DFT results

| Compound | Symmetry | Case | Theory | Remark | Result |
|---|---|---|---|---|---|
| TiSi2 | #70 | one B atom captured by the Ti monovacancy, B coordination: 4 Si + 2 Ti, vacancy E_f included, B ref.: B2H6 with H2 evolved, Ti ref.: pure element | RPBE on rescaled r²SCAN geometries | not checked against measurements | solution energy E_sol excluding zero-point energy 4.35 eV; dissolution energy with r2SCAN zero-point correction 4.03 eV |
| amorphous sp²-BN | - | one He atom, lowest-energy site in one cell, centered 3 Å from the nearest atom of the pristine glass, shortest contact He–B 3.00 Å | rev-vdW-DF2 on r²SCAN+rVV10 geometries | not checked against measurements; the glass is a bond-switching model | gas insertion energy E_ins (w.r.t. the free gas, negative for binding) -0.07 eV |
| amorphous Al2SiO5 | - | one triplet O2 molecule, at one cell's lowest site, centred 2.53 Å from the nearest atom of the undisturbed glass, closest contact O to O 2.70 Å | r²SCAN+rVV10 | not checked against measurements; a learned potential made the glass; the search can miss sites where the gas takes an electron or reacts | gas insertion energy E_ins (w.r.t. the free gas, negative for binding) -0.11 eV; zero-point vibrational energy (ZPVE) correction to the solution energy 0.04 eV |
| Al3Nb | #139 | O_i center, most stable position, O coordination: 5 Al + 1 Nb, O source: O2(g) | r²SCAN+rVV10 on rescaled r²SCAN geometries | not checked against measurements | solution energy E_sol excluding zero-point energy -1.68 eV; dissolution energy with r2SCAN zero-point correction -1.67 eV |
| ordinary-density a-SiO2 constructed with a bond-switching algorithm | - | one Ar atom, lowest-energy site in one cell, centered 2.89 Å from the nearest atom of the pristine glass, shortest contact Ar–O 2.98 Å | r²SCAN on r²SCAN+rVV10 geometries | not checked against measurements; the glass is a bond-switching model | gas insertion energy E_ins (w.r.t. the free gas, negative for binding) 0.03 eV |
| a-Si:H with C_H = 10 at.% (simulation cell: H12Si108) | - | one N2 molecule, lowest-energy site in one cell, centered 2.35 Å from the nearest atom of the pristine glass, shortest contact N–H 2.35 Å | PBE0-D3(BJ) on r²SCAN+rVV10 geometries | not checked against measurements; a learned potential made the glass; for the intact gas, which may also react with the glass | gas insertion energy E_ins (w.r.t. the free gas, negative for binding) 0.00 eV |
| ZrN | #225 | Mn_Zr center, element-rich limits at μi = μi(pure element) or where a vacancy formation energy reaches zero, other compounds neglected | PBEsol on r²SCAN geometries | not checked against measurements | heat of solution of bulk manganese at the Zr-rich limit 3.21 eV; heat of solution of bulk manganese at the N-rich limit 0.24 eV |
| Al2Cu | #140 | Pd_Cu center, element-rich limits at μi = μi(pure element) or where a vacancy formation energy reaches zero, other compounds neglected | r2SCAN | not checked against measurements | heat of solution of bulk palladium at the Cu-rich limit -1.08 eV; heat of solution of bulk palladium at the Al-rich limit -1.57 eV |
| TaC | #225 | one N atom captured by the Ta monovacancy, 5 Ta adjacent to N, host C shifted off the ideal sites, including the cost of creating the vacancy, N supplied by NH3 with H2 evolution, pure Ta as reference for the removed atom | RPBE on rescaled r²SCAN geometries | not checked against measurements | solution energy E_sol excluding zero-point energy 5.57 eV; dissolution energy with r2SCAN zero-point correction 5.15 eV |
| amorphous AlN | - | one Ar atom, at one cell's lowest site, centred 2.19 Å from the nearest atom of the undisturbed glass, closest contact Ar to N 2.46 Å | PBE0-D3(BJ) on r²SCAN+rVV10 geometries | not checked against measurements; a learned potential made the glass | gas insertion energy E_ins (w.r.t. the free gas, negative for binding) 3.13 eV |
| Cu_i in amorphous TiN | - | inserted into the largest voids, then relaxed, average over sites | RPBE on r²SCAN geometries | not checked against measurements; a learned potential made the glass; the glass settled further at some sites | dissolution energy relative to bulk Cu 1.36 eV |
| amorphous Nb2O5 network | - | one H2 molecule, lowest-energy site in one cell, centered 2.62 Å from the nearest atom of the pristine glass, shortest contact H–O 2.45 Å | PBE0-D3(BJ) on r²SCAN+rVV10 geometries | not checked against measurements; a learned potential made the glass | gas insertion energy E_ins (w.r.t. the free gas, negative for binding) -0.21 eV |
| low-k organosilicate glass (SiCOH) with a 1:3 CH3:Si ratio (Si30C10O55H30 supercell) | - | one He atom, lowest-energy site in one cell, centered 2.74 Å from the nearest atom of the pristine glass, shortest contact He–H 2.76 Å | r²SCAN on r²SCAN+rVV10 geometries | not checked against measurements; the glass is a bond-switching model | gas insertion energy E_ins (w.r.t. the free gas, negative for binding) 0.00 eV |
| one extra Ru atom in carbon-doped silicon oxide (SiCOH) with a 1:3 methyl-to-Si ratio | - | charge 0 e, most stable site in each amorphous cell, cell-averaged | HSE06 on r²SCAN geometries | not checked against measurements; the glass is a bond-switching model | solution energy (atomic Ru reference) -1.39 eV |
| W | #229 | F_i center, energetically preferred site, F with 4 neighboring W, referenced to F2 gas | PBEsol on rescaled r²SCAN geometries | not checked against measurements | solution energy E_sol excluding zero-point energy 2.92 eV; dissolution energy with r2SCAN zero-point correction 2.99 eV |
| extra lanthanum atom in H-free silicon oxycarbide glass containing 9% C | - | charge 0 e, most stable site in each amorphous cell, cell-averaged | HSE06 on r²SCAN geometries | not checked against measurements; the glass is a bond-switching model | solution energy (atomic La reference) -4.41 eV |
| amorphous SiO2 with one OH group per six Si atoms (Si36O75H6 model) | - | one He atom, lowest-energy site in one cell, centered 3.04 Å from the nearest atom of the pristine glass, shortest contact He–O 3.05 Å | r²SCAN+rVV10 | not checked against measurements; the glass is a bond-switching model | gas insertion energy E_ins (w.r.t. the free gas, negative for binding) -0.04 eV; zero-point vibrational energy (ZPVE) correction to the solution energy 0.01 eV |
| Cu_i in amorphous HfO2 | - | charge 0 e, most stable site in each amorphous cell, cell-averaged | r²SCAN+rVV10 on r²SCAN geometries | not checked against measurements; a learned potential made the glass; charge or spin leaves the guest in some cells; the glass settled further in some cells | dissolution energy relative to bulk Cu 2.31 eV; solution energy (atomic Cu reference) -1.82 eV |
| amorphous ZrO2 network | - | one He atom, lowest-energy site in one cell, centered 2.34 Å from the nearest atom of the pristine glass, shortest contact He–O 2.43 Å | PBE0-D3(BJ) on r²SCAN+rVV10 geometries | not checked against measurements; a learned potential made the glass | gas insertion energy E_ins (w.r.t. the free gas, negative for binding) 0.20 eV |
| BPSG (Si28B6P4O75 model, Si:B:P = 14:3:2) | - | one CH4 molecule, lowest-energy site in one cell, centered 2.88 Å from the nearest atom of the pristine glass, shortest contact H–O 2.61 Å | rev-vdW-DF2 on r²SCAN+rVV10 geometries | not checked against measurements; the glass is a bond-switching model | gas insertion energy E_ins (w.r.t. the free gas, negative for binding) -0.20 eV |
| Mg_i in amorphous Ta36Si14N50 | - | inserted into the largest voids, then relaxed, average over sites | PBEsol on r²SCAN geometries | not checked against measurements; a learned potential made the glass; the glass settled further at some sites | dissolution energy relative to bulk Mg -1.01 eV |
| Pd2Si | #189 | one F atom captured by the Si monovacancy, the lowest of the inequivalent Si sites, F next to 1 Si, host Si displaced off the lattice sites, including the vacancy's formation, F taken from F2 gas, removed Si referred to the pure element | PBEsol on rescaled r²SCAN geometries | not checked against measurements | solution energy E_sol excluding zero-point energy 1.41 eV; dissolution energy with r2SCAN zero-point correction 1.42 eV |
| Zn_i in amorphous Ti42C17N41 | - | inserted into the largest voids, then relaxed, average over sites | r2SCAN | not checked against measurements; a learned potential made the glass | dissolution energy relative to bulk Zn 0.55 eV |
| interstitial Cu in a-C:H (36 at.% H) | - | q = -1, midgap Fermi level, mean over the most stable site in each supercell | r2SCAN | not checked against measurements; the glass is a bond-switching model; the glass settled further in some cells | dissolution energy relative to bulk Cu 2.68 eV; solution energy (atomic Cu reference) -1.21 eV |